EuZn2 [Imma]; r²SCAN; plasma frequency ω_p 2.62 eV; rms Fermi velocity ⟨v_F²⟩^(1/2) 2.88 ×10⁵ m/s; product of electrical resistivity ρ and carrier mean free path λ 22.6 ×10⁻¹⁶ Ω m²; minimum plasma energy ħω_p 2.36 eV; plasma frequency along the direction where it is highest 2.85 eV; product of resistivity and electron mean free path along the most favourable axis 20.1 ×10⁻¹⁶ Ω m²
rock-salt CsH [Fm-3m]; r2SCAN+rVV10; mean Bader charge on cesium atoms 0.76 e; mean Bader charge on hydrogen atoms -0.76 e